Simulation summary

## ordered Ta<sub>0.5</sub>Nb<sub>0.5</sub>WSO<sub>3</sub> (Cm)
r2SCAN results
density: 8.422 g/cm³
mean distance to the nearest neighbour: 2.054 Å
lattice constant a: 7.788 Å
lattice constant b: 6.653 Å
lattice constant c: 6.102 Å
β of the conventional cell: 90.33 °

## ordered BaSe<sub>0.5</sub>S<sub>0.5</sub> (P4/mmm)
PBE results
density: 4.565 g/cm³
mean distance to the nearest neighbour: 3.273 Å
mean distance from S to its 6 nearest neighbours: 3.273 Å
mean distance from Se to its 6 nearest neighbours: 3.273 Å

## InAl<sub>2</sub>B<sub>3</sub>N<sub>6</sub> (Cm)
PBEsol results
density: 4.043 g/cm³
mean distance to the nearest neighbour: 1.600 Å
lattice constant a: 5.930 Å
lattice constant b: 8.214 Å
lattice constant c: 4.952 Å
β of the conventional cell: 103.7 °

## ordered Si<sub>0.5</sub>Ge<sub>0.5</sub>O<sub>2</sub> (P6<sub>3</sub>mc)
PBE results
density: 2.368 g/cm³
mean distance to the nearest neighbour: 1.636 Å
lattice constant a: 5.467 Å
lattice constant c: 8.924 Å
mean distance from Si to its 4 nearest neighbours: 1.617 Å
mean distance from Ge to its 4 nearest neighbours: 1.730 Å